Simulation summary

According to DFT (r2SCAN), W2MoSi6 in C222 (-1.2% biaxial strain in the (100) plane) has an energy relative to the unstrained cell of 6.766 meV/atom and a mean in-plane stress, positive in tension of -6.942 GPa.
At the PET-OMat-S (machine-learned potential) level, rhombohedral CoNi₂Cu₂ in R3̄m (under biaxial strain of -1% in the (0001) plane) shows an energy relative to the unstrained cell of 2.623 meV/atom and a mean in-plane stress, positive in tension of -3.870 GPa.